Computed values

formula & symmetry & case & functional & remark & isotropic hyperfine parameter a for ²⁷Al [MHz] & ²⁷Al anisotropic hyperfine constant b (A∥ = a + 2b) [MHz] \\
\hline
wurtzite AlN & P63mc & Sr on Al's site, charge +1, spin 1, about Cs symmetry, nucleus: Al with 4 N at 1.85 to 1.94 Å, 1.94 Å from the atom with the most spin, mean of 2 alike & HSE06 & the isotropic part lacks core polarization & -10.1 & 0.40 \\